Calculated properties

AlTaNb (space group Imma) / DFT (r2SCAN) / computed band gap: 0.00 eV
AgPd2Sr2 (space group Immm), +2.25% shear strain between [010] and [100] / DFT (PBEsol) / computed band gap: 0.00 eV
Ga8PAs7 (space group R3m), on the lattice of In8PAs7 / DFT (PBEsol) / computed band gap: 0.00 eV
Sr2Cr3As2O2 (space group I-4m2) / hybrid DFT (HSE06) / computed band gap: 0.00 eV